PBE gives the (110) surface of zinc-blende GaAs (F-43m) (16.3 Å film) a surface energy σ of 0.57 J m-2. Experimentally, it has a surface energy of 0.76 J/m² ((110) face, fracture surface energy).
PBEsol predicts that the (100) face of orthorhombic NiSi (Pmmn) (4.4-Å-thick slab) has a surface energy σ of 1.79 J m-2.
LDA gives the (11-20) surface of Ga2AlP3 (P3m1) (3.9 Å film) (remark: doubtful: it includes the strain energy of another functional's geometry) a surface energy σ of 0.82 J m-2.
PET-OMat-S (machine-learned potential) gives the (110) face of AlSb (4.4-Å-thick slab) a surface energy σ of 0.46 J m-2.
PBEsol gives the (010) face of monoclinic SnGeO4 (P2_1/c) (9.4-Å-thick slab) (remark: doubtful: it includes the strain energy of another functional's geometry) a surface energy σ of 1.15 J m-2.
r2SCAN+rVV10 predicts that the (111) face of antifluorite SnMg2 (Fm-3m) (11.8-Å-thick slab) (remark: doubtful: it includes the strain energy of another functional's geometry) has a surface energy σ of 0.60 J m-2.
Stillinger-Weber (force field) gives the (11-20) face of cadmoselite (CdSe) (10.8-Å-thick slab) a surface energy σ of 0.78 J m-2.
PBEsol gives the (11-20) face of rhombohedral HfSiC2 (R3m) (8.2-Å-thick slab) (remark: doubtful: the cell, or its vacuum, may be too small for this result) a surface energy σ of 1.65 J m-2.
PET-OMat-S (machine-learned potential) gives the (110) face of tetragonal AlCo2Ta (P4/mmm) (3.9-Å-thick slab) a surface energy σ of 2.06 J m-2.
r²SCAN gives the (110) face of CsCl-type RuAl (8.5-Å-thick slab) (remark: doubtful: it includes the strain energy of another functional's geometry) a surface energy σ of 2.43 J m-2.
PET-OMat-S (machine-learned potential) predicts that the (010) face of orthorhombic NiPdGe2 (Pmc2_1) (18.0-Å-thick slab) has a surface energy σ of 1.25 J m-2.
PET-OMAD-S (machine-learned potential) gives the (100) face of tetragonal Ni2CaP2 (I4/mmm) (3.9-Å-thick slab) a surface energy σ of 1.23 J m-2.
PBE predicts that the (11-20) surface of Li2TaNbO6 (R-3) (10.4 Å film) (remark: doubtful: the cells may differ in a second way, such as a distortion that only some of them made, so their differences needn't come from the stated change) has a surface energy σ of 0.83 J m-2.
PET-OMat-S (machine-learned potential) gives the (100) face of monoclinic TiZrGeSi3 (C2) (8.7-Å-thick slab) a surface energy σ of 1.42 J m-2.
MACE-MPA-0 (machine-learned potential) gives the (0001) face of hexagonal Sn3Ba (P6_3/mmc) (10.8-Å-thick slab) a surface energy σ of 0.32 J m-2.
WC gives the (100) surface of rutile VO2 (P42/mnm) (11.3 Å film) (remark: doubtful: it includes the strain energy of another functional's geometry) a surface energy σ of 0.68 J m-2.
PBEsol predicts that the (010) face of monoclinic Cu3Pt (C2/m) (4.1-Å-thick slab) has a surface energy σ of 2.08 J m-2.
LDA gives the (100) face of orthorhombic NiTiSi (Pnma) (12.3-Å-thick slab) (remark: doubtful: it includes the strain energy of another functional's geometry) a surface energy σ of 3.03 J m-2.
LDA gives the (100) surface of Mg3Zn2O5 (C2/m) (8.7 Å film) (remark: doubtful: it includes the strain energy of another functional's geometry) a surface energy σ of 3.11 J m-2.
revPBE+D3(BJ) gives the (100) face of orthorhombic Ga3PAs2 (Imm2) (3.9-Å-thick slab) (remark: doubtful: it includes the strain energy of another functional's geometry) a surface energy σ of 0.85 J m-2.
r²SCAN predicts that the (001) face of cubic Te (Pm-3m) (12.8-Å-thick slab) has a surface energy σ of 0.16 J m-2.
WC gives the (11-20) surface of PtNiAl3 (P3m1) (4.1 Å film) (remark: doubtful: it includes the strain energy of another functional's geometry) a surface energy σ of 1.83 J m-2.
PBE predicts that the (11-20) face of hexagonal BaS (P6_3/mmc) (6.6-Å-thick slab) (remark: doubtful: it includes the strain energy of another functional's geometry) has a surface energy σ of 0.64 J m-2.
PBEsol gives the (001) face of monoclinic GeTi2O6 (C2) (5.9-Å-thick slab) a surface energy σ of 1.56 J m-2.
PBEsol gives the (11-20) surface of CdHg4Te5 (R3m) (6.9 Å film) a surface energy σ of 0.21 J m-2.
SevenNet-l3i5 (machine-learned potential) predicts that the (100) surface of LaSi2NbO8 (I-4m2) (10.4 Å film) has a surface energy σ of 0.39 J m-2.
PBE predicts that the (11-20) face of alpha-MnTe (P6_3/mmc) (4.2-Å-thick slab) (remark: not the ground state) has a surface energy σ of 0.20 J m-2.
PBE predicts that the (11-20) face of hexagonal MoTiCS (P-6m2) (6.4-Å-thick slab) has a surface energy σ of 1.60 J m-2.
SevenNet-0 (machine-learned potential) predicts that the (010) face of monoclinic HfO2 (P2_1/c) (7.7-Å-thick slab) has a surface energy σ of 2.31 J m-2.
PBE gives the (101) face of tetragonal InNi2La2 (P4/mbm) (6.9-Å-thick slab) a surface energy σ of 1.02 J m-2.
r²SCAN predicts that the (110) face of antifluorite Li2Se (8.5-Å-thick slab) has a surface energy σ of 0.50 J m-2.
r²SCAN gives the (11-20) face of rhombohedral Al2AgNi (R3m) (7.1-Å-thick slab) (remark: doubtful: it includes the strain energy of another functional's geometry) a surface energy σ of 1.25 J m-2.